DFT results

the gas-phase reaction Co(hfac)3 → Co(hfac)2 + hfac (hfac: hexafluoroacetylacetonato) was studied in r2SCAN-D4//PBE0-D3(BJ) (remark: not checked against measurements; the functionals disagree widely), where its bond dissociation energy at 298 K (as an enthalpy) equals 270.3 kJ mol⁻¹. The reaction HfCl4 → HfCl3* + Cl* (opening one of the surface's Si-O bonds) on (101) face of α-cristobalite (SiO2) bearing 4.9 silicon–hydrogen bonds per square nanometer (1.63 nm² periodic slab model) was studied in HSE06-D3(BJ)//r2SCAN+rVV10 (remark: not checked against measurements), where its E(adsorbed products) − E(separated reactants) equals 0.44 eV. Within harmonic transition-state theory on optB88-vdW//rev-vdW-DF2, the elementary step CH2C(CH2)NH2* → CH2C(CH2)NH* + H* on the Ni-terminated (100) surface of δ-Ni2Si (axes b < a < c) (remark: the same calculation in rev-vdW-DF2 missed its lab check on barriers) is found to have a log10 of the forward rate coefficient in s⁻¹ at 200 °C of 0.7, a log10 of the forward rate coefficient in s⁻¹ at 300 °C of 3.0, a log10 of the forward rate coefficient in s⁻¹ at 400 °C of 4.5 and a log10(k_rev/s⁻¹) at 300 °C, per site at unit coverages of 6.3. Within B3LYP-D4/C-PCM with no outer waters, [Al(C2H6O7P2)(H2O)5]+ in water (octahedral, singlet, ligand bound by 1 phosphoryl O, protonated at alcohol O and phosphoryl O ×2; ligand, in any protonation state: 1-hydroxyethane-1,1-diphosphonate) is found to have a largest harmonic wavenumber of 3811 1/cm. An O atom (bonded to 3 Ga at 1.84 to 1.88 Å) in amorphous Ga-Zn mixed oxide with a molar Ga-to-Zn ratio of 2:1 (defect-free, melt-quenched sample 1) was studied in LAK on r2SCAN geometries (remark: such values missed their lab check; a learned potential made the glass), where its C_Q(¹⁷O) equals 5.27 MHz. Within HSE06 + one-dimensional multiphonon theory, Si on N's site in wurtzite AlN (P63mc) (net spin 2 μB at charge +3 and 3 μB at charge +2) (remark: one charge is never the lowest (negative U); the spin is unsure; a lower electronic state was found; one vibration describes it poorly; the repulsion is overstated; such values missed their lab check badly, and real capture can be far faster) is found to have a direct multiphonon-emission cross section for valence-band hole capture at 300 K, q = +2 of 3.2e-19 cm², a direct multiphonon-emission cross section for valence-band hole capture at 150 K, q = +2 of 8e-21 cm², a direct multiphonon-emission cross section for valence-band hole capture at 450 K, q = +2 of 1.7e-18 cm², a nonradiative hole capture coefficient at 300 K, direct multiphonon emission, for a centre initially in charge state +2 of 3e-12 cm³/s and an activation energy of the hole capture cross section near 300 K for charge state +2 of 0.12 eV. Within HISS, Se_N in beta-Si3N4 (at the N site with 3 Si neighbors (average distance 1.74 Å), spin moment 1 μB in the -2 charge state and 0 μB in the -3 charge state) (remark: it has rearranged away from the named sites; one charge is never the lowest (negative U); the carrier changes its orbital on the way; one vibration describes it poorly; such barriers missed their lab check, and real ones can be far lower) is found to have a Marcus electron-capture barrier, q = -2 of 0.01 eV. Within DFT-LDA, Pb-substituted polar orthorhombic Hf0.5Zr0.5O2 with Pb on 3.12% of cation sites and 1.56% of the O sites vacant to compensate it (zero stress, one Zr16Hf15PbO63 SQS supercell, coherent switching, oxygen moving across the cation planes, Pbcm pathway) (remark: the same calculation in r2SCAN+rVV10 missed its lab check; real films switch at far lower fields) is found to have an intrinsic Ec from the steepest slope of the path (forward) of 15.5 MV/cm and an intrinsic coercive field for backward switching, from the steepest slope of the energy path of 15.4 MV/cm. Within scalar-relativistic Hartree-Fock, a single gas-phase pair of neutral Na and Y atoms (head-on approach along the lowest potential curve found, at the stated c.m. energy) (remark: not checked against measurements) is found to have a r_min at 1000 eV of 0.4819 Å and a r_min at 3000 eV of 0.3137 Å. Within RPBE//r2SCAN+rVV10, the etch step CH2F2(g) → CH2F (on 1 Hf and 1 O) + F (on 2 Hf) (CH2F2 breaking its C-F bond) on pristine monoclinic HfO2(001) (in-plane supercell area: 1.06 nm2) (remark: not checked against measurements; the surface is metastable, as it has a lower form) is found to have an activation energy Ea, referenced to the adsorbed state of 1.16 eV, a saddle-point energy relative to the separated reactants of 1.17 eV and a reverse barrier of 3.34 eV. Within HSE06 hybrid DFT, an O dangling bond (backed by one Si) near the interface of SiO2 on Si0.75Ge0.25(110) strained to Si (5.8 Å into the amorphous SiO2 from interface 1, Fermi level at the VBM of Si0.75Ge0.25, against H2 molecules) (remark: one site in one model; not checked against measurements) is found to have an E_f from the H-passivated site, q = 0 of 3.21 eV and an E_f from the H-passivated site, q = -1 of 2.51 eV. The mean spectrum of 32 random O atoms in amorphous 2:2:1 indium-gallium-zinc oxide (free of defects, 1 eV spectral broadening, measured ZnO peak used as the energy calibration standard) was studied in r2SCAN with half a core hole (remark: not checked against measurements; a learned potential made the glass), where its cross-section at the top of the only O K-edge NEXAFS peak equals 0.92 Mb. the short-circuited Ti(0001)/Pca2_1-ZrO2(001)/Ti(0001) heterostructure (8 cation layers thick, hcp Ti strained to match the film, abrupt interfaces, single domain, polarization relative to cubic fluorite) was studied in r2SCAN+rVV10 (remark: not checked against measurements; the film became distorted at an interface), where its zero-field Pz of the mid-film structure (cubic fluorite reference) equals 51.0 μC/cm², its electric flux density D at mid-thickness of the film equals 50.8 μC/cm², its perpendicular strain ε⊥ at the centre of the film, measured from bulk with the same in-plane lattice equals 0.2 % and its average out-of-plane polar displacement of cations relative to anions in the bulk equals 0.29 Å. Within scalar-relativistic r2SCAN, a single gas-phase pair of neutral Ca and Co atoms (head-on approach along the lowest potential curve found, at the stated c.m. energy) (remark: not checked against measurements; r2SCAN's free Co atom has a configuration that isn't the lowest in CCSD(T)) is found to have a r_min at 1 eV of 1.607 Å, a r_min at 3 eV of 1.479 Å, a r_min at 10 eV of 1.310 Å, a r_min at 30 eV of 1.124 Å and a r_min at 100 eV of 0.891 Å. The reaction [C2H5S]* + MoCl5 → Cl* + [C2H5S]MoCl4 at a full inhibitor layer of ethanethiol (bound by EtSH → C2H5S* + ½ H2; 6.1 per nm²) on clean (110) facet of W (cell footprint 1.48 nm², gas pressure set to 10 Pa) was studied in transition-state theory on r2SCAN+rVV10 (remark: not checked against measurements; each molecule is taken to wait as the bound ion; the adsorbed precursor is ionized, so this holds only at about one per cell; with estimated vibrations), where its Arrhenius activation energy of the reaction from the adsorbed state at 400 °C equals 1.81 eV, its log10(ν / s⁻¹) of the reaction out of the adsorbed state at 400 °C equals 11.4 and its log10 of the first-order rate constant for reaction of the adsorbed species, in s⁻¹, at 400 °C equals -2.2. Within r2SCAN meta-GGA, an In atom (neighbours O at 2.05, 2.06, 2.16, 2.25 and 2.42 Å; nearest metal Ga at 3.04 Å; 2.44 Å from the defect) at an O vacancy (charge +1; the missing O was bonded to 3 In; nearest metals In at 2.0 Å, In at 2.0 Å, In at 2.4 Å, Ga at 3.2 Å and In at 3.5 Å) in amorphous In-Ga oxide (In:Ga = 1:1) (remark: not checked against measurements; a learned potential made the glass; this method's Ga and In couplings were 30 to 70% too small in two measured radicals; the isotropic part lacks core polarization; this form is never the stable one in HSE06) is found to have a ¹¹⁵In isotropic hyperfine coupling constant of 230 MHz, a principal hyperfine parameter Aii of ¹¹⁵In (smallest in magnitude) of 225 MHz, a middle eigenvalue of the In-115 hyperfine matrix (ordered by magnitude) of 227 MHz and a principal value of A(¹¹⁵In) with the largest magnitude of 240 MHz.